{"compound": "amorphous InGaZnO4 of low density (5.53 g/cm³)", "system": "Ga atom (neighbours O at 1.76, 1.86, 1.90 and 2.13 Å; nearest metal Zn at 2.76 Å; 2.57 Å from the defect) at an O vacancy (charge +2; the missing O was bonded to 1 In and 2 Ga; nearest metals In at 2.1 Å, Ga at 2.6 Å, Ga at 2.6 Å, In at 3.3 Å and Zn at 3.4 Å)", "method": "LAK on r²SCAN geometries", "remark": "such values missed their lab check; a learned potential made the glass", "quadrupole coupling C_Q of ⁷¹Ga [MHz]": 42.8, "field-gradient asymmetry η": 0.73}